First-principles data

r2SCAN+rVV10 with HSE06 band edges gives a N-site vacancy in C$_{8}$H$_{14}$ClGaN$_{6}$S$_{2}$ in P$\bar{1}$ (2i position, fractional coordinates 0.2, 0.93, 0.91) a number of unpaired electrons in the +1 charge state of 0.00 and a number of unpaired electrons in the 0 charge state of 1.
r2SCAN with HSE06 band edges predicts that a S-on-In antisite defect in beta-indium(III) sulfide (Wyckoff position 16h (0, 0.02, 0.67)) (remark: further charges may be stable) has a number of unpaired electrons in the +1 charge state of 0.00 and a number of unpaired electrons in the 0 charge state of 1.